crystal & system & method & remark & result \\
\hline
2-atom Mo cluster on TiN(111), with a full layer of O in the places of the next N, and H on one O in three & putative global minimum, unreacted with the surface & r2SCAN+rVV10 & this method missed its lab check; rests on an intact structure that is metastable against reacting with the surface; an idealized termination & energy per atom to break the cluster up completely into isolated adatoms on the surface 1.06 eV; energy required to detach a single atom from the cluster onto the bare surface as an isolated adatom 2.12 eV \\
Ni ad-cluster of 5 atoms on Ta(110) & putative global minimum, unreacted with the surface & r2SCAN+rVV10 & this method missed its lab check & energy per atom to break the cluster up completely into isolated adatoms on the surface 0.08 eV; energy required to detach a single atom from the cluster onto the bare surface as an isolated adatom 0.09 eV; energy per atom relative to the bulk metal -0.19 eV; mean adsorption energy per atom relative to free atoms (positive = exothermic) 5.04 eV; ΔE of fission into supported clusters of size 3 and 2 0.13 eV \\
4-atom Sn cluster on the bare, p(2×2)-reconstructed Si(100) surface with buckled dimers & putative global minimum, unreacted with the surface & r2SCAN+rVV10 & this method missed its lab check; may include a change of the surface itself; the flat form isn't level & energy per atom to break the cluster up completely into isolated adatoms on the surface 0.29 eV; energy required to detach a single atom from the cluster onto the bare surface as an isolated adatom 0.09 eV \\
Ir_2 cluster on α-Al$_2$O$_3$(0001) hydroxylated with 15.3 bridging OH per nm² & putative global minimum, unreacted with the surface & HSE06+D3(BJ)//r2SCAN+rVV10 & the same calculation in r2SCAN+rVV10 missed its lab check & energy per atom to break the cluster up completely into isolated adatoms on the surface 1.39 eV; energy required to detach a single atom from the cluster onto the bare surface as an isolated adatom 2.78 eV; mean adsorption energy per atom relative to free atoms (positive = exothermic) 2.75 eV \\
3-atom Co cluster on the bare, p(2×2)-reconstructed Ge(100) surface with buckled dimers & lowest-energy configuration found, surface reaction allowed & rev-vdW-DF2 & the same calculation in r2SCAN+rVV10 missed its lab check; an atom lies within the surface; may include a change of the surface itself; it reacts with the surface, and a lower structure may well be missing & energy per atom to break the cluster up completely into isolated adatoms on the surface 0.45 eV \\
a 5-atom Sb cluster on monolayer WSe2 & lowest form found, unreacted with the surface & r2SCAN+rVV10 & this method missed its lab check & energy per atom to break the cluster up completely into isolated adatoms on the surface 2.02 eV; energy required to detach a single atom from the cluster onto the bare surface as an isolated adatom 1.44 eV; mean adsorption energy per atom relative to free atoms (positive = exothermic) 2.27 eV; ΔE of fission into supported clusters of size 3 and 2 2.37 eV \\
Ni ad-cluster of 3 atoms on Cu(111) & putative global minimum, unreacted with the surface & RPBE & the same calculation in r2SCAN+rVV10 missed its lab check & energy per atom to break the cluster up completely into isolated adatoms on the surface 0.49 eV; energy required to detach a single atom from the cluster onto the bare surface as an isolated adatom 0.96 eV; energy per atom relative to the bulk metal 1.06 eV; mean adsorption energy per atom relative to free atoms (positive = exothermic) 3.08 eV \\
a 2-atom Ag cluster on bare TiC(100) & lowest form found, unreacted with the surface & PBEsol & the same calculation in r2SCAN+rVV10 missed its lab check & energy per atom to break the cluster up completely into isolated adatoms on the surface 0.24 eV; energy required to detach a single atom from the cluster onto the bare surface as an isolated adatom 0.47 eV; energy per atom relative to the bulk metal 1.04 eV; mean adsorption energy per atom relative to free atoms (positive = exothermic) 2.05 eV \\
3-atom Co cluster on bare β-Si$_3$N$_4$(0001) & putative global minimum, unreacted with the surface & r2SCAN+rVV10 & this method missed its lab check; a much lower form may have been missed; the surface is metastable, as it has a lower form & energy per atom to break the cluster up completely into isolated adatoms on the surface -0.05 eV; energy required to detach a single atom from the cluster onto the bare surface as an isolated adatom 0.26 eV; mean adsorption energy per atom relative to free atoms (positive = exothermic) 4.55 eV \\
Ir_6 cluster on the clean wurtzite ZnO(10$\bar{1}$0) surface & putative global minimum, unreacted with the surface & PBEsol & the same calculation in r2SCAN+rVV10 missed its lab check; a larger cell may hold a lower, longer shape; rests on an intact structure that is metastable against reacting with the surface & energy per atom to break the cluster up completely into isolated adatoms on the surface 2.78 eV; energy required to detach a single atom from the cluster onto the bare surface as an isolated adatom 3.63 eV; energy per atom relative to the bulk metal 2.52 eV; mean adsorption energy per atom relative to free atoms (positive = exothermic) 5.86 eV; ΔE of fission into supported clusters of size 4 and 2 4.33 eV \\
3-atom Mo nucleus on Mo(110) (homoepitaxy) & putative global minimum, unreacted with the surface & PBEsol & the same calculation in r2SCAN+rVV10 missed its lab check & energy per atom to break the cluster up completely into isolated adatoms on the surface 0.31 eV; energy required to detach a single atom from the cluster onto the bare surface as an isolated adatom 0.47 eV; energy per atom relative to the bulk metal 0.88 eV; mean adsorption energy per atom relative to free atoms (positive = exothermic) 6.24 eV \\
W5 cluster on freestanding monolayer MoS$_2$ with one in 16 top S atoms missing & putative global minimum, unreacted with the surface & PBEsol & the same calculation in r2SCAN+rVV10 missed its lab check; each separated part has a vacancy of its own; rests on an intact structure that is metastable against reacting with the surface & energy per atom to break the cluster up completely into isolated adatoms on the surface 0.97 eV; energy required to detach a single atom from the cluster onto the bare surface as an isolated adatom 1.89 eV; ΔE of fission into supported clusters of size 3 and 2 2.58 eV \\
Bi_2/(2×2)-O/Ru(0001) (θ_O = 0.25 ML, O at hcp sites) & putative global minimum, unreacted with the surface & r2SCAN+rVV10 & this method missed its lab check; the slab's magnetism may be an artefact & energy per atom to break the cluster up completely into isolated adatoms on the surface -0.12 eV; energy required to detach a single atom from the cluster onto the bare surface as an isolated adatom -0.25 eV; mean adsorption energy per atom relative to free atoms (positive = exothermic) 3.61 eV \\
Ru_6 cluster on the clean W-terminated WC(0001) surface & putative global minimum, unreacted with the surface & PBEsol & the same calculation in r2SCAN+rVV10 missed its lab check & energy per atom to break the cluster up completely into isolated adatoms on the surface 0.47 eV; energy required to detach a single atom from the cluster onto the bare surface as an isolated adatom 1.08 eV; energy per atom relative to the bulk metal 0.27 eV; mean adsorption energy per atom relative to free atoms (positive = exothermic) 7.50 eV; ΔE of fission into supported clusters of size 3 and 3 1.50 eV \\
m-HfO$_2$($\bar{1}$11)-supported Ag_2 cluster (bare support) & putative global minimum, unreacted with the surface & r2SCAN+rVV10 & this method missed its lab check & energy per atom to break the cluster up completely into isolated adatoms on the surface 0.85 eV; energy required to detach a single atom from the cluster onto the bare surface as an isolated adatom 1.69 eV; energy per atom relative to the bulk metal 1.34 eV; mean adsorption energy per atom relative to free atoms (positive = exothermic) 1.83 eV \\
clean distorted cubic TaN(100) surface with an adsorbed Ta_2 cluster & putative global minimum, unreacted with the surface & PBEsol & the same calculation in r2SCAN+rVV10 missed its lab check; rests on an intact structure that is metastable against reacting with the surface; a soft, vacancy-free slab, unlike the real crystal & energy per atom to break the cluster up completely into isolated adatoms on the surface 1.05 eV; energy required to detach a single atom from the cluster onto the bare surface as an isolated adatom 2.11 eV; energy per atom relative to the bulk metal 2.14 eV; mean adsorption energy per atom relative to free atoms (positive = exothermic) 6.79 eV \\
a 5-atom Ir cluster on bare RuO2(110) & lowest form found, unreacted with the surface & RPBE & the same calculation in r2SCAN+rVV10 missed its lab check; rests on an intact structure that is metastable against reacting with the surface; the slab's magnetism may be an artefact & energy per atom to break the cluster up completely into isolated adatoms on the surface 1.35 eV; energy required to detach a single atom from the cluster onto the bare surface as an isolated adatom 2.38 eV; ΔE of fission into supported clusters of size 3 and 2 3.81 eV \\
a 5-atom Ni cluster on bare NiAl(110) & lowest form found, unreacted with the surface & RPBE & the same calculation in r2SCAN+rVV10 missed its lab check & energy per atom to break the cluster up completely into isolated adatoms on the surface 0.30 eV; energy per atom relative to the bulk metal 0.60 eV; mean adsorption energy per atom relative to free atoms (positive = exothermic) 3.53 eV; ΔE of fission into supported clusters of size 3 and 2 0.84 eV \\
W3 supported on (2×1)-reconstructed Si$_{0.5}$Ge$_{0.5}$(100) with a single H bonded to each atom of every surface dimer & lowest-energy configuration found, surface reaction allowed & PBEsol & the same calculation in r2SCAN+rVV10 missed its lab check; an atom lies within the surface; it reacts with the surface, and a lower structure may well be missing & energy per atom to break the cluster up completely into isolated adatoms on the surface 1.44 eV; energy per atom relative to the bulk metal 2.24 eV; mean adsorption energy per atom relative to free atoms (positive = exothermic) 6.90 eV \\
α-MoO$_3$(010)-supported Cu_6 cluster (bare support) & putative global minimum, unreacted with the surface & HSE06+D3(BJ)//r2SCAN+rVV10 & the same calculation in r2SCAN+rVV10 missed its lab check; may include a change of the surface itself; the program warned about an electronic state & energy per atom to break the cluster up completely into isolated adatoms on the surface 0.17 eV; mean adsorption energy per atom relative to free atoms (positive = exothermic) 2.46 eV; ΔE of fission into supported clusters of size 4 and 2 -0.08 eV \\
Ag ad-cluster of 4 atoms on Pt(111) & putative global minimum, unreacted with the surface & RPBE & the same calculation in r2SCAN+rVV10 missed its lab check & energy per atom to break the cluster up completely into isolated adatoms on the surface 0.02 eV; energy required to detach a single atom from the cluster onto the bare surface as an isolated adatom 0.03 eV; energy per atom relative to the bulk metal -0.11 eV; mean adsorption energy per atom relative to free atoms (positive = exothermic) 2.13 eV; ΔE of fission into supported clusters of size 2 and 2 0.12 eV \\
Mo2 cluster on a (101)-oriented α-cristobalite SiO$_2$ substrate with an areal density of 4.9 Si-CH$_3$/nm² & putative global minimum, unreacted with the surface & PBEsol & the same calculation in r2SCAN+rVV10 missed its lab check; rests on an intact structure that is metastable against reacting with the surface & energy per atom to break the cluster up completely into isolated adatoms on the surface 2.34 eV; energy required to detach a single atom from the cluster onto the bare surface as an isolated adatom 4.69 eV; energy per atom relative to the bulk metal 4.65 eV; mean adsorption energy per atom relative to free atoms (positive = exothermic) 2.47 eV \\
Ni_n cluster (n = 3) adsorbed on a 1T-phase HfS$_2$ monolayer & putative global minimum, unreacted with the surface & PBEsol & the same calculation in r2SCAN+rVV10 missed its lab check; a cluster changed between flat and heaped in this method & energy per atom to break the cluster up completely into isolated adatoms on the surface -0.37 eV; energy required to detach a single atom from the cluster onto the bare surface as an isolated adatom -0.18 eV; energy per atom relative to the bulk metal 0.58 eV; mean adsorption energy per atom relative to free atoms (positive = exothermic) 4.88 eV \\
Sn ad-cluster of 2 atoms on Co(0001) & putative global minimum, unreacted with the surface & RPBE & the same calculation in r2SCAN+rVV10 missed its lab check & energy per atom to break the cluster up completely into isolated adatoms on the surface 0.11 eV; energy required to detach a single atom from the cluster onto the bare surface as an isolated adatom 0.22 eV; mean adsorption energy per atom relative to free atoms (positive = exothermic) 3.49 eV \\
Sb 6-atom cluster on the bare (001) face of tetragonal W$_2$N (β-Mo$_2$N-type) & putative global minimum, unreacted with the surface & r2SCAN+rVV10 & this method missed its lab check; the program warned about an electronic state; the slab's magnetism may be an artefact; the surface is metastable, as it has a lower form & energy per atom to break the cluster up completely into isolated adatoms on the surface -0.60 eV; energy required to detach a single atom from the cluster onto the bare surface as an isolated adatom -0.50 eV; mean adsorption energy per atom relative to free atoms (positive = exothermic) 4.51 eV; ΔE of fission into supported clusters of size 4 and 2 1.38 eV; ΔE of fission into supported clusters of size 3 and 3 1.31 eV \\
Rh_4/ML-WS$_2$ (ML = monolayer) & putative global minimum, unreacted with the surface & r2SCAN+rVV10 & this method missed its lab check & energy per atom to break the cluster up completely into isolated adatoms on the surface 0.81 eV; energy required to detach a single atom from the cluster onto the bare surface as an isolated adatom 1.56 eV; energy per atom relative to the bulk metal 2.31 eV; mean adsorption energy per atom relative to free atoms (positive = exothermic) 3.47 eV; ΔE of fission into supported clusters of size 2 and 2 1.83 eV \\
a 5-atom Au cluster on bare β-Mo2N(001) & lowest form found, unreacted with the surface & RPBE & the same calculation in r2SCAN+rVV10 missed its lab check & energy per atom to break the cluster up completely into isolated adatoms on the surface -0.06 eV; energy required to detach a single atom from the cluster onto the bare surface as an isolated adatom 0.32 eV; energy per atom relative to the bulk metal -0.39 eV; mean adsorption energy per atom relative to free atoms (positive = exothermic) 2.85 eV; ΔE of fission into supported clusters of size 3 and 2 1.60 eV \\
Sn ad-cluster of 2 atoms on W(110) & putative global minimum, unreacted with the surface & PBEsol & the same calculation in r2SCAN+rVV10 missed its lab check & energy per atom to break the cluster up completely into isolated adatoms on the surface 0.13 eV; energy required to detach a single atom from the cluster onto the bare surface as an isolated adatom 0.27 eV \\
Ag ad-cluster of 5 atoms on Ir(111) & putative global minimum, unreacted with the surface & RPBE & the same calculation in r2SCAN+rVV10 missed its lab check & energy per atom to break the cluster up completely into isolated adatoms on the surface 0.04 eV; energy required to detach a single atom from the cluster onto the bare surface as an isolated adatom 0.07 eV; energy per atom relative to the bulk metal -0.06 eV; mean adsorption energy per atom relative to free atoms (positive = exothermic) 2.08 eV; ΔE of fission into supported clusters of size 3 and 2 0.10 eV \\
Mo ad-cluster of 6 atoms on Al(111) & putative global minimum, unreacted with the surface & RPBE & the same calculation in r2SCAN+rVV10 missed its lab check; rests on an intact structure that is metastable against reacting with the surface & energy per atom to break the cluster up completely into isolated adatoms on the surface 1.53 eV; energy required to detach a single atom from the cluster onto the bare surface as an isolated adatom 2.24 eV; energy per atom relative to the bulk metal 1.47 eV; mean adsorption energy per atom relative to free atoms (positive = exothermic) 4.18 eV; ΔE of fission into supported clusters of size 4 and 2 2.12 eV; ΔE of fission into supported clusters of size 3 and 3 1.84 eV \\
W_3/ML-MoTe$_2$ (ML = monolayer) & putative global minimum, unreacted with the surface & PBEsol & the same calculation in r2SCAN+rVV10 missed its lab check; an atom lies within the surface; includes the cost of raising sunken adatoms to the surface; rests on an intact structure that is metastable against reacting with the surface; the flat form isn't level & energy per atom to break the cluster up completely into isolated adatoms on the surface -0.82 eV; energy required to detach a single atom from the cluster onto the bare surface as an isolated adatom 1.07 eV \\
Au ad-cluster of 3 atoms on Ag(111) & putative global minimum, unreacted with the surface & PBEsol & the same calculation in r2SCAN+rVV10 missed its lab check & energy per atom to break the cluster up completely into isolated adatoms on the surface 0.19 eV; energy required to detach a single atom from the cluster onto the bare surface as an isolated adatom 0.39 eV; energy per atom relative to the bulk metal 0.56 eV; mean adsorption energy per atom relative to free atoms (positive = exothermic) 3.17 eV \\